| crystal | symmetry | case | functional | remark | result |
|---|---|---|---|---|---|
| 4H-SiC | P63mc | Rh on Si's site, on the hexagonal site of Si, net spin 2 μB at charge -1 and 3 μB at charge -2 | DD-r²SCAN | such values missed their lab check | PL band width W(0 K) for hole capture by the -2 state 0.38 eV |
| monoclinic HfO2 | - | Se atom occupying an O lattice site, on the O site with 4 Hf neighbours at a mean 2.20 Å, net spin 0 μB at charge +4 and 1 μB at charge +3, in a metastable form at charge +3 | hybrid DFT (HSE06) | it has rearranged away from the named sites; one charge is never the lowest (negative U); such values missed their lab check | free-to-bound emission linewidth at 0 K (electron capture in charge state +4) 0.57 eV |